AlAs$_{4}$In$_{4}$P (Imm2, no. 44) was studied in HSEsol, where its lowest optical phonon at the zone centre (negative if imaginary) equals 48.38 cm⁻¹.

Within PET-OMAD-S (machine-learned potential), Ag$_{3}$AlB$_{8}$ (P6/mmm, no. 191) is found to have a lowest optical phonon at the zone centre (negative if imaginary) of -82.07 cm⁻¹.

Within HISS, Al$_{2}$As$_{3}$In$_{2}$P (R3m, no. 160) is found to have a lowest optical phonon at the zone centre (negative if imaginary) of 49.17 cm⁻¹.

Al$_{4}$Pt (R$\bar{3}$m, no. 166) was studied in HSE06 hybrid DFT, where its lowest optical phonon at the zone centre (negative if imaginary) equals 89.06 cm⁻¹.

Within DFT (PBEsol), InOSr$_{3}$ (Pm$\bar{3}$m, no. 221) (+2% biaxial strain in the (001) plane, other dimensions held) is found to have a lowest optical phonon at the zone centre (negative if imaginary) of 77.47 cm⁻¹, a resistivity from phonons at 300 K (in the basal plane) of 93.95 μΩ cm, a resistivity from phonons at 300 K (along c) of 88.32 μΩ cm, an electron-phonon coupling constant λ of 0.520 and an electrons' mean free path at 300 K of 3.308 nm.

Within DFT (PBEsol), C$_{2}$TaTi$_{2}$ (C2/c, no. 15) is found to have a lowest optical phonon at the zone centre (negative if imaginary) of 150.2 cm⁻¹, an electron-phonon coupling constant λ of 0.383 and an electrons' mean free path at 300 K of 6.731 nm.

Bi$_{2}$Fr$_{2}$Ga$_{2}$O (C2/m, no. 12) was studied in HSE06 hybrid DFT, where its lowest optical phonon at the zone centre (negative if imaginary) equals 33.73 cm⁻¹.

Cl$_{6}$KV (R$\bar{3}$, no. 148) was studied in BEEF-vdW, where its lowest optical phonon at the zone centre (negative if imaginary) equals 33.20 cm⁻¹.

Within DFT (PBEsol), AlGa$_{3}$P$_{2}$Sb$_{2}$ (C2, no. 5) is found to have a lowest optical phonon at the zone centre (negative if imaginary) of 68.27 cm⁻¹.

Within HSE06 hybrid DFT, Zn3Al (I4/mmm) is found to have a lowest optical phonon at the zone centre (negative if imaginary) of 101.1 cm⁻¹.

Nb$_{3}$Ni$_{2}$ (I4/mmm, no. 139) (on the lattice of Nb3Pd2) was studied in PET-OMat-S (machine-learned potential), where its lowest optical phonon at the zone centre (negative if imaginary) equals 81.77 cm⁻¹.

Within r2SCAN meta-GGA, ordered Rb$_{0.5}$Li$_{0.5}$Cl (P4/nmm, no. 129) (+1.6% uniaxial strain along [001]) is found to have a lowest optical phonon at the zone centre (negative if imaginary) of 40.34 cm⁻¹, a mean electronic relative permittivity of 2.424, a long-wavelength refractive index (mean over directions) of 1.557 and a birefringence (extraordinary less ordinary index) of -0.018.

CdSe$_{2}$Sn$_{2}$Te (P3m1, no. 156) (-3% biaxial strain in the (0001) plane) was studied in PET-MAD-S 1.6 (machine-learned potential), where its lowest optical phonon at the zone centre (negative if imaginary) equals 44.64 cm⁻¹.

Within r2SCAN meta-GGA, ScMo5 (C2/m) (at 12 GPa) is found to have a lowest optical phonon at the zone centre (negative if imaginary) of 158.5 cm⁻¹.

Within DFT (PBEsol), Mo$_{2}$N (R$\bar{3}$m, no. 166) (at 2 GPa) is found to have a lowest optical phonon at the zone centre (negative if imaginary) of 142.3 cm⁻¹.

AgAs$_{2}$Ca$_{2}$Cu (P$\bar{6}$m2, no. 187) (on the lattice of Sr2AgCuAs2) was studied in r2SCAN meta-GGA, where its lowest optical phonon at the zone centre (negative if imaginary) equals 45.44 cm⁻¹.